Calculations on Zr3TiN2 [Amm2, #38] with DFT (PBEsol) yield a ΔH_f of -1.37 eV per atom.

With WC, we obtain for LaTa2Ir2 [I4/mmm] a ΔH_f of -0.56 eV per atom.

Calculations on In2AlP3 [C2221, #20] with r2SCAN meta-GGA yield a ΔH_f of -0.50 eV per atom.

With r2SCAN+SOC, we obtain for Cu2In [Cmcm, #63] a ΔH_f of 0.01 eV per atom. As measured, Cu2In (η, P63/mmc) has a formation enthalpy of -24 kJ/mol.